Simulation summary

Hf2Ni3CuGa2 (P3m1) by LDA => DOS near E_F (about ±0.4 eV) 0.525 states/eV per atom
ordered PdAl₀.₅Ga₀.₅ (P4/mmm), 2/2 superlattice by r²SCAN => DOS near E_F (about ±0.4 eV) 0.316 states/eV per atom, Hill-averaged shear modulus G_H 39.90 GPa, modulus of elasticity (Hill average) 110.6 GPa, ν_H 0.386, longitudinal acoustic velocity (polycrystalline average) 4.899 km/s, polycrystalline shear wave velocity 2.112 km/s
In4Bi (P-3m1) by HSE06 (remark: doubtful: differences from other cells or methods may come from unequal k-meshes, smearings or other settings) => DOS near E_F (about ±0.4 eV) 0.412 states/eV per atom
NbPtGe (Pnma) by r²SCAN => DOS near E_F (about ±0.4 eV) 0.552 states/eV per atom
Nb₅Cu (Cmmm) by LDA => DOS near E_F (about ±0.4 eV) 1.040 states/eV per atom
AlB2-type LuB2 (P6/mmm) by PBEsol+SOC => DOS near E_F (about ±0.4 eV) 0.289 states/eV per atom
MgCdY₆Al₄ (P4/mmm), 2/2 superlattice by HSE06 => DOS near E_F (about ±0.4 eV) 0.413 states/eV per atom
B11 TiAu (P4/nmm) by BLYP => DOS near E_F (about ±0.4 eV) 0.624 states/eV per atom
HfBiSb (P4/nmm), 1 + 1 superlattice by vdW-DF-cx => DOS near E_F (about ±0.4 eV) 0.344 states/eV per atom
Au₆CuPdIn₂ (P3m1), 1/1 superlattice by HSE12s => DOS near E_F (about ±0.4 eV) 0.279 states/eV per atom
Ir₃PtNi₂ (P3m1) by HSE06 => DOS near E_F (about ±0.4 eV) 0.566 states/eV per atom
TaPtSe₄ (P-3m1), 1/1 superlattice by BEEF-vdW (remark: doubtful: it relaxed to a cell whose proportions differ from the given one's by over 8%) => DOS near E_F (about ±0.4 eV) 0.328 states/eV per atom
Ir₂In₃ (P-3m1) by HSE06 => DOS near E_F (about ±0.4 eV) 0.460 states/eV per atom
TaNbCr₃Co (P2/m), 1/1 superlattice by PBEsol => DOS near E_F (about ±0.4 eV) 1.326 states/eV per atom, spin polarization P close to the Fermi level -0.26 %, largest on-site spin moment 0.179 μB
Ta5Ru (Cmmm) by MS-PBEl => DOS near E_F (about ±0.4 eV) 0.770 states/eV per atom
Ti6AlSn (P-6m2), 1 + 1 superlattice by BEEF-vdW => DOS near E_F (about ±0.4 eV) 1.155 states/eV per atom
BaPbTi₂S₆ (P4/mmm), 2/2 superlattice by r²SCAN => DOS near E_F (about ±0.4 eV) 0.223 states/eV per atom
Ta2Rh2CuAu (P4mm), 1 + 1 superlattice by PBEsol => DOS near E_F (about ±0.4 eV) 0.619 states/eV per atom
indium(II) telluride (InTe) (P6₃/mmc) by SCAN => DOS near E_F (about ±0.4 eV) 0.305 states/eV per atom
Nb2NiRu (Pmma), 2 + 2 superlattice by SG4 => DOS near E_F (about ±0.4 eV) 0.984 states/eV per atom
Zr₆SnPb (P-6m2), 1/1 superlattice by PBEsol => DOS near E_F (about ±0.4 eV) 0.972 states/eV per atom
TaMoRhCu5 (Amm2), 1 + 1 superlattice by HSE06 => DOS near E_F (about ±0.4 eV) 0.520 states/eV per atom
U2CuNiP4 (P-4m2), 1 + 1 superlattice by r²SCAN => DOS near E_F (about ±0.4 eV) 0.776 states/eV per atom, spin polarization P close to the Fermi level 63.27 %, largest on-site spin moment 1.983 μB
MnPd₂Si (Cmcm) by MGGAC => DOS near E_F (about ±0.4 eV) 0.311 states/eV per atom, spin polarization P close to the Fermi level -11.11 %, largest on-site spin moment 4.114 μB